DFT results

When neutral Sn_Pt (next to 3 Lu and 6 Sn) in LuPtSn (P31m, trigonal) (27-atom cell) is calculated with optB88-vdW, the electronic density of states near the Fermi level (within about 0.4 eV) is 0.330 states/eV per atom.
When neutral Vac_Au in AuLa2Rh2 (Cmmm, orthorhombic) (25-atom cell, from the pure elements) is calculated with BEEF-vdW (remark: doubtful: it includes the strain energy of another functional's geometry), the formation energy is 1.98 eV.
When CoNbRu5Ta3 (Cm, monoclinic) is calculated with PET-OMat-S (machine-learned potential), the transverse acoustic velocity vT in polycrystalline form is 2.733 km/s and the Debye temperature derived from elastic moduli is 367.3 K.
When a thin film exposing the (10-10) face of InScTe2 (about 11 Å thick (on the ordered crystal's own axes)) is calculated with PBEsol, the electronic density of states near the Fermi level (within about 0.2 eV) is 0.356 states/eV per atom.
When FeMnP2Zr (I-4m2, tetragonal) is calculated with HSE06, the electronic density of states near the Fermi level (within about 0.4 eV) is 0.329 states/eV per atom.
We ran r²SCAN+SOC on AuBa2Se (Cmcm, orthorhombic) and found that its electronic density of states near the Fermi level (within about 0.4 eV) is 0.536 states/eV per atom.
We ran HSE06 on a thin film exposing the (10-10) face of GeIn2La3 (about 9 Å thick (on the ordered crystal's own axes), with Al for the outermost In) and found that its theoretical energy gap is 0.00 eV.
We ran r2SCAN on VCo2NiSi5 (Imm2) and found that its electronic density of states near the Fermi level (within about 0.2 eV) is 0.261 states/eV per atom.